Calculated properties

the reaction Al(CH3)2BrCl* → Al(CH3)BrCl* + CH3* on Al-terminated γ-TiAl(110) by RPBE//rev-vdW-DF2 (remark: a lower path, on which other bonds change too, may exist) -> activation energy (Ea) relative to the adsorbed reactant state 1.03 eV
N-incorporated SiO₂ on 4H-SiC(112̄0), Si atom (bonded to 1 N at 1.89 Å and 2 C at 2.05 to 2.08 Å; 0.0 Å from the defect's centre; 0.4 Å into the 4H-SiC from the interface) at a Si dangling bond (backed by two C and one N) (charge -1; 0.4 Å into the 4H-SiC from the interface) in a stack by r2SCAN ΔSCF on HSE06 geometries (remark: atoms' shifts narrowly missed their lab check; one small model of the interface; the frozen core made Si's shifts 12% too large in test molecules) -> Si 2p core-level shift (CLS) referenced to the same atom in the defect-free cell -2.09 eV
aqueous cleavage of the B-N bond of B(OH)2-NHBH2 (a cluster model of boron nitride) by water, 3 further explicit waters, in pure water, associative path by PBE0-D3(BJ)/SMD//B3LYP-D4 (remark: this method missed its lab check; the change with temperature is unreliable; a lower path may exist) -> per-bond log10 TST rate (rate in s⁻¹) in water alone at T = 80 °C -3.1, per-bond log10 TST rate (rate in s⁻¹) in water alone at T = 160 °C -1.7
aqueous conversion of [MoO2(O2)(H2O)2] (trigonal prismatic, singlet, ligand bound by 2 O) to [MoO(O2)(OH)2(H2O)] (octahedral, singlet, ligand bound by 2 O), balanced by liquid water; ligand, in any protonation state: peroxide by ωB97M-V/SMD//B3LYP-D4 with 12 explicit outer waters and a learned potential's vibrations (remark: not checked against measurements; unsure by about 10 kJ/mol) -> standard-state Gibbs free energy change (25 °C) 42.0 kJ/mol
first transition state in the aqueous cleavage of the Si-Cl bond of SiCl(OH)2-Cl by acid hydrolysis with H3O⁺, 3 further explicit waters, etchant at 1 mol/L, associative path; at this point: Si-O forms by ωB97M-V/SMD//B3LYP-D4 -> Si–Cl(leaving group) Wiberg bond index 0.84, IAO atomic charge at the Si centre 1.59 e, q_IAO(leaving Cl) -0.36 e, Wiberg index of the developing Si···O bond 0.21
InP (indium(III) phosphide), V_{P}, in its lowest form at each charge by DFT-r2SCAN -> lowest of the three principal elastic dipole components, charge -1, Fermi level pinned to the VBM (positive = lattice dilation) -14.4 eV, intermediate principal component of the defect elastic dipole in charge state -1, Fermi energy at the valence-band maximum, positive for a defect that expands the host -14.4 eV, largest elastic dipole eigenvalue at charge -1, Fermi energy at the valence-band maximum (positive if the lattice expands) -3.3 eV
SiO₂ (amorphous, densified), one H2 molecule, at one cell's lowest site, centred 2.76 Å from the nearest atom of the undisturbed glass, closest contact H to O 2.47 Å, at rest by r2SCAN+rVV10 (remark: the glass is a bond-switching model) -> guest harm. vib. freq. (highest, glass fixed) 4360 cm-1, 2nd highest guest harmonic frequency in the frozen-host approximation 380 cm-1, 3rd highest harmonic frequency of the guest (host atoms fixed) 330 cm-1, 4th highest harmonic frequency of the guest (host atoms fixed) 290 cm-1, 5th highest harmonic frequency of the guest (host atoms fixed) 240 cm-1, 6th highest harmonic frequency of the guest (host atoms fixed) 170 cm-1
amorphous InGaZnO₄, Zn atom (bonded to 4 O; 2.81 Å from the defect) at an O vacancy holding two H (charge +2; as one H on metal and a hydroxyl; the missing O was bonded to 3 In and 1 Zn; nearest metals In at 2.0 Å, In at 2.3 Å, In at 2.4 Å, Zn at 2.4 Å and Zn at 3.0 Å) by LAK on r2SCAN geometries (remark: such values missed their lab check; a learned potential made the glass) -> ⁶⁷Zn quadrupolar coupling constant C_Q 28.7 MHz